crystal	space group	system	method	remark	result	experiment
Pt4SiGe3	Pm	on the lattice of Ni4SiGe3	GGA-PBE	-	average DOS within approximately ±0.2 eV of the Fermi level 0.211 states/eV per atom	-
RuTiSr₂O₆	P4/mmm, No. 123	-	optB88-vdW	-	average DOS within approximately ±0.2 eV of the Fermi level 0.361 states/eV per atom; spin polarisation in the vicinity of the Fermi level 20.57 %; largest on-site spin moment 0.451 Bohr magnetons	-
Sc₂AgNaTe₂Se₂	P4/mmm, No. 123	-	r²SCAN	-	average DOS within approximately ±0.2 eV of the Fermi level 0.221 states/eV per atom	-
MoCSi	I4mm, No. 107	-	r²SCAN	-	average DOS within approximately ±0.2 eV of the Fermi level 0.603 states/eV per atom; average electron speed at the Fermi level 4.664 10⁵ m/s	-
Al₂In₂N₃Sb	P3m1, No. 156	-	rev-vdW-DF2	-	average DOS within approximately ±0.2 eV of the Fermi level 0.149 states/eV per atom	-
Cu₂CaSrO₄	I4/mmm, No. 139	+1% biaxial strain in the (001) plane, other dimensions held	GGA-PBE	-	average DOS within approximately ±0.2 eV of the Fermi level 0.196 states/eV per atom; E(ε) − E(0) 2.312 meV atom⁻¹	-
Ru₃Mo₃P₂	Pm, No. 6	at 2 GPa	r²SCAN	-	average DOS within approximately ±0.2 eV of the Fermi level 0.667 states/eV per atom	-
TiNbSr₂O₆	P4/mmm, No. 123	-	GGA-PBEsol	-	average DOS within approximately ±0.2 eV of the Fermi level 0.208 states/eV per atom	-
Cr₃B₄	Immm, No. 71	-1% biaxial strain in the (001) plane	GGA-PBE	-	average DOS within approximately ±0.2 eV of the Fermi level 0.637 states/eV per atom; E(ε) − E(0) 3.219 meV atom⁻¹; average in-plane normal stress (+ tensile, − compressive) -6.589 GPa	-
SnCu₃	P6₃/mmc, No. 194	-	r²SCAN	-	average DOS within approximately ±0.2 eV of the Fermi level 0.257 states/eV per atom	-
MoSi	P2₁3, No. 198	+2.4% biaxial strain in the (110) plane	r2SCAN+rVV10	-	average DOS within approximately ±0.2 eV of the Fermi level 0.654 states/eV per atom; E(ε) − E(0) 21.80 meV atom⁻¹; average in-plane normal stress (+ tensile, − compressive) 9.850 GPa	-
WTiCAl	R3m, No. 160	-	PBE+rVV10L	-	average DOS within approximately ±0.2 eV of the Fermi level 0.609 states/eV per atom; average electron speed at the Fermi level 3.270 10⁵ m/s	-
NbZrO4	P4/mmm	-	GGA-PBE	-	average DOS within approximately ±0.2 eV of the Fermi level 0.717 states/eV per atom	-
rock-salt ZrN	-	-	AM05	-	average DOS within approximately ±0.2 eV of the Fermi level 0.327 states/eV per atom; average electron speed at the Fermi level 10.34 10⁵ m/s; Hill-averaged shear modulus G_H 159.4 GPa; Young's modulus (Voigt–Reuss–Hill average) 399.1 GPa; C11 585.8 GPa; C12 108.8 GPa	shear modulus 157 GPa (cubic rocksalt), Young's modulus 510 GPa (fcc), C11 471 GPa (rock salt), C12 88 GPa (rock salt)
Cs₂TeBrF₆	Fm-3m, No. 225	-	GGA-PBEsol	-	average DOS within approximately ±0.2 eV of the Fermi level 0.404 states/eV per atom	-
PdPtGeSi	Pmn2₁, No. 31	+1% uniaxial strain along [001]	GGA-PBEsol	-	average DOS within approximately ±0.2 eV of the Fermi level 0.263 states/eV per atom; E(ε) − E(0) 0.753 meV atom⁻¹; σ_uniaxial (tensile > 0) 1.458 GPa	-
PtCu2	P-3m1	-	r²SCAN	-	average DOS within approximately ±0.2 eV of the Fermi level 0.352 states/eV per atom; average electron speed at the Fermi level 8.420 10⁵ m/s	-
Ta₂N	P6₃/mmc, No. 194	on the lattice of Re2N	LDA (VWN)	-	average DOS within approximately ±0.2 eV of the Fermi level 0.446 states/eV per atom	-
HfWMo2N4	P3m1	at 7.5 GPa	MS2	-	average DOS within approximately ±0.2 eV of the Fermi level 0.341 states/eV per atom	-
PbCdMg₂	Pmm2, No. 25	-	GGA-PBE	doubtful: the k-mesh, or the interpolation on it, may be too coarse	average DOS within approximately ±0.2 eV of the Fermi level 0.355 states/eV per atom; average electron speed at the Fermi level 9.649 10⁵ m/s	-
MnCrAs₂	P-3m1, No. 164	-	r²SCAN	-	average DOS within approximately ±0.2 eV of the Fermi level 0.417 states/eV per atom; average electron speed at the Fermi level 5.369 10⁵ m/s; spin polarisation in the vicinity of the Fermi level 19.96 %; largest on-site spin moment 3.546 Bohr magnetons	-
MoSi2-type ZnTi₂	-	-	GGA-PBE	-	average DOS within approximately ±0.2 eV of the Fermi level 0.999 states/eV per atom; average electron speed at the Fermi level 2.692 10⁵ m/s; Hill-averaged shear modulus G_H 47.98 GPa; Young's modulus (Voigt–Reuss–Hill average) 126.0 GPa; C11 177.2 GPa; C12 50.33 GPa	-
CsN₂	I4/mmm, No. 139	-	PBEsol+D3(BJ)	-	average DOS within approximately ±0.2 eV of the Fermi level 0.590 states/eV per atom; average electron speed at the Fermi level 4.024 10⁵ m/s	-
PbHgSe2	P-6m2	-	LDA	-	average DOS within approximately ±0.2 eV of the Fermi level 0.145 states/eV per atom	-
Sr2TaSnO6	P4/mmm	at 10 GPa	WC	-	average DOS within approximately ±0.2 eV of the Fermi level 0.248 states/eV per atom	-
VGe₂Sb	R3m, No. 160	-1.6% biaxial strain in the (0001) plane	GGA-PBEsol	-	average DOS within approximately ±0.2 eV of the Fermi level 0.766 states/eV per atom; average electron speed at the Fermi level 2.576 10⁵ m/s; E(ε) − E(0) 4.010 meV atom⁻¹; average in-plane normal stress (+ tensile, − compressive) -1.903 GPa	-
AlInAsSb	Pmm2, No. 25	at 2 GPa	GGA-PBEsol	-	average DOS within approximately ±0.2 eV of the Fermi level 0.387 states/eV per atom	-
NbTaTiC₃	I4mm, No. 107	-0.5% uniaxial strain along [110]	r²SCAN	-	average DOS within approximately ±0.2 eV of the Fermi level 0.315 states/eV per atom; E(ε) − E(0) 0.572 meV atom⁻¹; σ_uniaxial (tensile > 0) -3.169 GPa	-
Ni₃Co₃Fe₂	Pmmm, No. 47	+2.4% uniaxial strain along [100]	GGA-PBE	-	average DOS within approximately ±0.2 eV of the Fermi level 0.849 states/eV per atom; spin polarisation in the vicinity of the Fermi level -63.96 %; largest on-site spin moment 2.712 Bohr magnetons; E(ε) − E(0) 2.644 meV atom⁻¹; σ_uniaxial (tensile > 0) 3.461 GPa	-
Hf3ZrN2	Amm2	at 5 GPa	AM05	-	average DOS within approximately ±0.2 eV of the Fermi level 0.429 states/eV per atom	-
Al₂SrGeO₆	P4/mmm, No. 123	at 2 GPa	r²SCAN	-	average DOS within approximately ±0.2 eV of the Fermi level 0.645 states/eV per atom	-
NbMoN2	P-3m1	-	r²SCAN	-	average DOS within approximately ±0.2 eV of the Fermi level 0.392 states/eV per atom; average electron speed at the Fermi level 6.035 10⁵ m/s	-